DFT results

| crystal | symmetry | functional | remark | excess enthalpy over a mechanical mixture of P2/m YScIn2N4 and P2/m YScGa2N4 [meV atom⁻¹] |
|---|---|---|---|---|
| GaInScYN4 | P2/m, monoclinic | PBE0 | doubtful: it includes the strain energy of another functional's geometry | 55.62 |